DFT results

compound & space group & system & theory & remark & result \\
\hline
F-43m LiZnN(110) on Fd-3m Si(111) & - & - & r2SCAN+rVV10 with HSE06 band edges & - & valence offset (film less substrate) -1.27 eV; conduction offset (film less substrate) -0.490 eV \\
Fm-3m NiSi2(111) on P-4m2 AlInP2(112) [zincblende (110)] & - & - & r2SCAN+rVV10 with HSE06 band edges & this method failed a lab check: a barrier's change between two metals on one substrate & electron barrier 1.03 eV; hole barrier 1.16 eV \\
hexagonal cadmium(0001) on a cubic copper(111) substrate, fit 3 & - & - & r2SCAN+rVV10 & - & work of separation 2.02 J/m²; shortest distance across 2.55 Å; contact potential -0.931 eV \\
single-layer molybdenum diselenide supported on iridium ditelluride & - & - & r2SCAN+rVV10 with HSE06 band edges & this method failed a lab check: a barrier's change between two contacts, against spectra & electron barrier 0.973 eV; hole barrier 0.832 eV \\
cubic silver(100)/tetragonal lanthanum oxybromide (001), fit 2 & - & - & r2SCAN+rVV10 with HSE06 band edges & this method failed a lab check: a barrier's change between two metals on one substrate & electron barrier 1.09 eV; hole barrier 3.94 eV \\
yttrium oxyiodide/zirconium diselenide heterobilayer & - & - & r2SCAN+rVV10 & - & binding energy 11.9 meV/Å²; spacing 3.65 Å; interface dipole -0.106 eV \\
orthorhombic zirconium disilicide (021) on a monoclinic bismuth disulfide (110) substrate & - & - & r2SCAN+rVV10 & this method failed a lab check: work of separation & work of separation 1.46 J/m² \\
Fm-3m CsF(110) on P42/mnm TiO2(110), fit 2 & - & - & r2SCAN+rVV10 with HSE06 band edges & - & valence offset (film less substrate) -0.918 eV; conduction offset (film less substrate) 3.05 eV \\
tetragonal silver gallium telluride (101) on a cubic hafnium oxide (111) substrate & - & - & r2SCAN+rVV10 & - & work of separation 0.401 J/m²; shortest distance across 1.84 Å; interface dipole 0.837 eV \\
a-Sn$_{0.8}$Si$_{0.2}$O$_{2}$/4H-SiC stack & - & - & dielectric-dependent PBE0 & a learned potential made the glass & calculated insulator gap 4.06 eV \\
Ibam SiS2(010) on P42/nmc HfO2(001) & - & - & r2SCAN+rVV10 with HSE06 band edges & - & valence offset (film less substrate) 1.97 eV; conduction offset (film less substrate) -0.454 eV \\
trigonal tin disulfide (0001)/monoclinic Ba$_{2}$Bi$_{2}$O$_{5}$(100) heterostructure & - & - & r2SCAN+rVV10 with HSE06 band edges & - & valence offset (film less substrate) -1.19 eV; conduction offset (film less substrate) -1.64 eV \\
cubic triiron silicide (110) on a tetragonal silver indium sulfide (110) substrate & - & - & r2SCAN+rVV10 & - & shortest distance across 2.26 Å; interface dipole 0.0731 eV \\
orthorhombic yttrium scandate (001)/monoclinic copper germanium selenide (010) heterostructure, fit 2 & - & - & r2SCAN+rVV10 with HSE06 band edges & - & valence offset (film less substrate) -2.57 eV; conduction offset (film less substrate) 3.25 eV \\
BaCd gate on a-HfO$_{2}$ & - & - & r2SCAN with HSE06 band edges & a learned potential made the glass; doubtful & hole barrier 4.69 eV \\
I41/amd TiO2(112) on Cmce Bi2TeO6(010) & - & - & r2SCAN+rVV10 with HSE06 band edges & - & valence offset (film less substrate) -0.290 eV; conduction offset (film less substrate) 0.336 eV \\
cubic nickel disilicide (111) on a cubic LaNi$_{2}$(111) substrate & - & - & r2SCAN+rVV10 & - & shortest distance across 2.23 Å \\
cubic sodium(100) on a hexagonal Zr$_{5}$Si$_{3}$(10-10) substrate, fit 2 & - & - & r2SCAN+rVV10 & - & work of separation 1.22 J/m²; shortest distance across 2.94 Å; contact potential -1.04 eV \\
hexagonal nickel arsenide (10-10) on a monoclinic arsenic telluride (001) substrate & - & - & r2SCAN+rVV10 & - & shortest distance across 2.29 Å; interface dipole 0.518 eV \\
Er2MgSi2 & P4/mbm & (301) surface & r2SCAN & - & work function 3.69 eV \\
vanadium/aluminum antimonide (001) & - & - & r2SCAN with HSE06 band edges & this method failed a lab check: a barrier's change between two contacts on one III–V crystal; this method failed a lab check: a barrier's change between two nitrides or other such compounds on Si or Ge & electron barrier 1.00 eV; hole barrier 0.571 eV \\
cubic niobium(110) on a rhombohedral cadmium chloride (0001) substrate & - & - & r2SCAN+rVV10 & - & shortest distance across 2.55 Å; interface dipole 0.818 eV \\
Fm-3m NbN(100) on Pm-3m KTaO3(110) & - & - & r2SCAN+rVV10 & - & shortest distance across 2.04 Å; interface dipole -0.845 eV \\
BaGe$_{0.5}$Ti$_{0.5}$O$_{3}$/potassium niobate interface, pseudomorphic on SrTiO$_{3}$(001) & - & - & a dielectric-dependent hybrid+SOC & this method failed a lab check: barrier for electrons & electron barrier from the first layer into the second -1.50 eV \\